DFT results

CoNiAl6 (space group R3m, No. 160) by PBEsol => density of states within about 0.4 eV of the Fermi energy 0.665 states/eV per atom, spin polarisation near the Fermi level -28.66 %, maximum local spin moment 1.186 μB
Na2UO4 (space group Pbam), N substituting for O (5-fold site), 12.5% N by PBEsol (remark: doubtful) => total spin magnetic moment of the cell 0.250 μB, maximum local spin moment 0.077 μB